We ran r2SCAN+rVV10 on SnGeSeTe in SnS-type monolayer form, Ge and Se up, Sn and Te down (uniform polarization reversal at fixed lattice) (remark: not checked against measurements; the gap closes away from the polar form, so it's sensitive to the k-mesh) and found that its ferroelectric switching barrier is 340.57 meV per 4-atom cell.